Computed values

## SrFeO3 (P2_1/m)
r2SCAN+U shifted to the HSE06 gap results
direct contribution to the absorption coefficient at 589 nm: 19 per μm

## La3IrSi3 (C2/m)
r²SCAN results
EFG tensor eigenvalue Vzz for Ir: 9.40 ×10²¹ V/m²
EFG asymmetry parameter η at the Ir site: 0.09
abs(CQ) for Ir: 185 MHz
highest Ir NQR frequency: 92.8 MHz

## TmMoO4F (C2/m), O_F
r2SCAN with HSE06 band edges results
remark: 4f levels left out
donor level (+/0) above Ev: 2.40 eV
donor level (+/0) below Ec: 2.81 eV

## BaCaRh2Si2 (P4mm)
r2SCAN+rVV10 results
EFG tensor eigenvalue Vzz for Ba: -10.2 ×10²¹ V/m²
EFG asymmetry parameter η at the Ba site: 0.00
abs(CQ) for Ba: 58.3 MHz
highest Ba NQR frequency: 29.2 MHz
EFG tensor eigenvalue Vzz for Ca: -0.77 ×10²¹ V/m²
EFG asymmetry parameter η at the Ca site: 0.00